DFT results

Calculations on a metal with a share of the trapped electrons at an O vacancy holding one H (charge -1; with two electrons trapped on metals) in InGaZnO4 in a low-density amorphous state at 4.75 g/cm³ with LAK ΔSCF on r2SCAN geometries (remark: not checked against measurements; a learned potential made the glass; without the cell's charged background, about 0.2 eV higher per unit of positive charge; most sites may ionize in a larger cell; some sites aren't minima in HSE06; some sites include a lasting rearrangement of the glass; most sites are probably less stable than at charge +1) yield an In 3d XPS binding-energy shift from the element's average in the defect-free film (mean over the 3 sites 5-fold coordinated by O) of -0.42 eV.